Calculated properties

According to DFT (PBE), SnHfZn2O6 in R3, #146 (under +4.5% shear between [0001] and [11-20]) has an average nearest-neighbor distance of 2.003 Å, a shortest Sn–neighbor distance in the first coordination shell of 2.055 Å and a maximum distance from Sn to its first-shell neighbors of 2.148 Å. According to r2SCAN meta-GGA, tetragonal Ta5Si3 (+1% biaxial strain in (110), no Poisson relaxation) has an average nearest-neighbor distance of 2.572 Å, a shortest Ta–neighbor distance in the first coordination shell of 2.568 Å and a maximum distance from Ta to its first-shell neighbors of 3.237 Å. At the r2SCAN meta-GGA level, Mg3As2 in Pn-3m, #224 (+2.4% biaxial strain in (001), no Poisson relaxation) shows an average nearest-neighbor distance of 2.712 Å, a shortest As–neighbor distance in the first coordination shell of 2.712 Å and a maximum distance from As to its first-shell neighbors of 2.712 Å. At the r2SCAN meta-GGA level, Sn8CuAu in C222, #21 (under +3% shear between [100] and [001]) shows an average nearest-neighbor distance of 2.793 Å, a shortest Sn–neighbor distance in the first coordination shell of 2.763 Å and a maximum distance from Sn to its first-shell neighbors of 3.167 Å. At the DFT (PBEsol) level, Sn2SbNbO6 in Pmm2, #25 (with the lattice vectors of Pb2SbNbO6) shows an average nearest-neighbor distance of 2.036 Å and an avg. NN distance at the Sn site (6 neighbors) of 2.502 Å. According to DFT (PBEsol), CdMn5Se in P4/mmm, #123 (+1.6% biaxial strain in (001), no Poisson relaxation) has an average nearest-neighbor distance of 2.532 Å, a shortest Cd–neighbor distance in the first coordination shell of 2.718 Å and a maximum distance from Cd to its first-shell neighbors of 2.745 Å. At the DFT (PBE) level, InHg in R-3m, #166 (-2.25% biaxial strain in (0001), no Poisson relaxation) shows an average nearest-neighbor distance of 3.121 Å, a shortest In–neighbor distance in the first coordination shell of 3.121 Å and a maximum distance from In to its first-shell neighbors of 3.121 Å. At the DFT (PBEsol) level, Zn2NdSi2 in I4/mmm, #139 (with the lattice vectors of NdNi2Si2) shows an average nearest-neighbor distance of 2.437 Å and an avg. NN distance at the Zn site (4 neighbors) of 2.367 Å. According to DFT (PBEsol), Ga2AsCl in Pmn2_1, #31 (under +2.25% shear between [001] and [010]) has an average nearest-neighbor distance of 2.422 Å, a shortest Ga–neighbor distance in the first coordination shell of 2.362 Å and a maximum distance from Ga to its first-shell neighbors of 2.854 Å. According to DFT (PBEsol), InCo6AlN2 in P4/mmm, #123 (with the lattice vectors of ScCo6InN2) has an average nearest-neighbor distance of 2.043 Å and an avg. NN distance at the Al site (12 neighbors) of 2.623 Å. According to DFT (PBEsol), Au4ReEr in F-43m, #216 (with the lattice vectors of ErRePt4) has an average nearest-neighbor distance of 2.755 Å and an avg. NN distance at the Au site (6 neighbors) of 2.610 Å. According to DFT (PBE), CaZnFe4O8 in R3m (-3% uniaxial strain along [1-100]) (remark: doubtful: the cells may differ in a second way, such as a distortion that only some of them made, so their differences needn't come from the stated change) has an average nearest-neighbor distance of 1.955 Å, a shortest Fe–neighbor distance in the first coordination shell of 1.904 Å, a maximum distance from Fe to its first-shell neighbors of 2.294 Å and an average Poisson strain of 1.125 %. According to DFT (PBEsol), HfB2 in P6/mmm, #191 (with the lattice vectors of NbB2) has an average nearest-neighbor distance of 2.001 Å and an avg. NN distance at the Hf site (12 neighbors) of 2.428 Å. According to DFT (PBE), Sn3La5 in P6_3/mcm, #193 (with the lattice vectors of La5Bi3) has an average nearest-neighbor distance of 3.324 Å and an avg. NN distance at the Sn site (11 neighbors) of 3.571 Å. According to DFT (PBE), a sheet of V2O2ClBr (+0.8% biaxial strain in its plane) has an average nearest-neighbor distance of 2.133 Å, a thickness between the outermost atoms of 5.251 Å, a shortest V–neighbor distance in the first coordination shell of 1.967 Å and a maximum distance from V to its first-shell neighbors of 2.383 Å. At the r2SCAN meta-GGA level, Ba3ZrTi2O9 in P4/mmm (+1.5% shear strain between [110] and [001]) shows an average nearest-neighbor distance of 2.167 Å, a shortest Zr–neighbor distance in the first coordination shell of 2.042 Å and a maximum distance from Zr to its first-shell neighbors of 2.152 Å. According to DFT (PBEsol), a 2D sheet of VRe2S4Se2 (under an in-plane biaxial strain of +1%) has an average nearest-neighbor distance of 2.376 Å, a thickness between the outermost atoms of 3.192 Å, a shortest S–neighbor distance in the first coordination shell of 2.322 Å and a maximum distance from S to its first-shell neighbors of 2.422 Å. At the PBE+D3(BJ) level, Al4TeSe2S in P3m1 (+1.5% biaxial strain in the (0001) plane, other dimensions held) shows an average nearest-neighbor distance of 2.487 Å, a shortest Te–neighbor distance in the first coordination shell of 2.618 Å and a maximum distance from Te to its first-shell neighbors of 2.618 Å. At the DFT (PBEsol) level, a 2D sheet of NbSe2 shows an average nearest-neighbor distance of 2.586 Å, a thickness between the outermost atoms of 3.341 Å, a lattice constant a of 3.419 Å and an avg. NN distance at the Nb site (6 neighbors) of 2.586 Å. At the rVV10 level, VHf3S8 in P-3m1, #164 (+2% biaxial strain in (0001), no Poisson relaxation) shows an average nearest-neighbor distance of 2.546 Å, a shortest Hf–neighbor distance in the first coordination shell of 2.571 Å and a maximum distance from Hf to its first-shell neighbors of 2.571 Å. According to DFT (PBEsol), Ga3Al2P3Sb2 in R3m (on the lattice of Ga3Al2As3Sb2) has an average nearest-neighbor distance of 2.467 Å and an avg. NN distance at the P site (4 neighbors) of 2.478 Å. According to DFT (PBE), Sn2S3Te in Ima2 (+3% shear strain between [100] and [001]) has an average nearest-neighbor distance of 2.657 Å, a shortest S–neighbor distance in the first coordination shell of 2.589 Å and a maximum distance from S to its first-shell neighbors of 2.686 Å. According to DFT (PBE), AlCoNb2S2 in Pm, #6 (uniaxial [100] strain of -1.5%, laterally clamped) has an average nearest-neighbor distance of 2.341 Å, a shortest Nb–neighbor distance in the first coordination shell of 2.451 Å and a maximum distance from Nb to its first-shell neighbors of 2.779 Å. According to r2SCAN meta-GGA, stannite Cu2CdGeSe4 in I-42m (+1.5% biaxial strain in the (110) plane, other dimensions held) has an average nearest-neighbor distance of 2.461 Å, a shortest Se–neighbor distance in the first coordination shell of 2.424 Å and a maximum distance from Se to its first-shell neighbors of 2.695 Å.